| formula | space group | system | method | remark | result | measured |
|---|---|---|---|---|---|---|
| cubic BAs | F-43m | neutral As interstitial, 54-atom cell, As-rich | DFT (PBE) | - | defect formation energy 8.41 eV | - |
| Li2AlGaO4 | Pc | - | DFT (PBEsol) | doubtful | hole eff. mass (directional harmonic avg.) 1.261 m_e | - |
| PbBr2 | P6_3mc | ultrathin sheet, 2 layers | r2SCAN+rVV10 | - | energy of cleavage 0.18 J m-2 | - |
| ZrAlB4 | Pmmm | C replacing B (site 1 of 2), 1 in 16 | DFT (PBE) | - | density of states within about 0.4 eV of the Fermi energy 0.193 states/eV per atom | - |
| rutile SnO2 | P42/mnm | - | HSE06@PBE | - | theoretical band-gap energy 2.75 eV | band gap = 3.6 eV (bulk) |
| RuCoAl2 | P4/mmm | (110)-oriented surface, 8.2 Å film | RPBE | - | E_vac − EF 4.65 eV | - |
| Ta2NbVO10 | Pm | - | DFT (PBE) | doubtful: it includes the strain energy of another functional's geometry | E_f -2.65 eV/atom | - |
| Ag | Fm-3m | Pt substituting for Ag, 1 in 27 | DFT (PBEsol) | doubtful | density of states within about 0.4 eV of the Fermi energy 0.258 states/eV per atom | - |